LDA run on Hf1 Ni1 Si2 Ti1 [Pmc21] (remark: doubtful: it includes the strain energy of another functional's geometry) finished: mixing enthalpy with respect to P4/mbm Ti2NiSi2 and P4/mbm Hf2NiSi2 = 3.755 meV per atom